First-principles data

crystal  system  method  remark  desorption energy of the gaseous product [eV]
amorphous SiO2 carrying 2.1 O-bound trimethylsilyl groups and 2.1 OH on each square nanometer  etch step (*O)3Si(OH) + HF(g) + HF(g) → (*O)2SiF(OH) + *OH + HF(g) (HF breaking the Si-O back bond, with a second HF as the proton's relay), scission of the 1.60 Å bond at the Si with starting Si-O bonds of 1.60, 1.61, 1.62 and 1.65 Å, in-plane cell area 1.45 nm²  rev-vdW-DF2//r²SCAN+rVV10  not checked against measurements; a better way to the gas may need less; one patch of a glass that a learned potential made; one site of one small amorphous model  0.43